DFT results

GaN (gallium(III) nitride), N vacancy defect neighboring a substitutional Fe impurity at the Ga site (v_N–Fe_Ga), charge +3, spin 5/2, about C3v symmetry, nucleus: Ga with 4 N at 1.93 to 1.95 Å, 5.0 Å from the atom with the most spin, mean of 3 alike
functional: r2SCAN on HSE06 geometries
remark: the isotropic part lacks core polarization; in a test radical the isotropic part was over 25% off the all-electron value
⁶⁹Ga isotropic hyperfine coupling: 0.54 MHz
anisotropic part (A∥ − a_iso)/2 of the ⁶⁹Ga hyperfine interaction: 0.14 MHz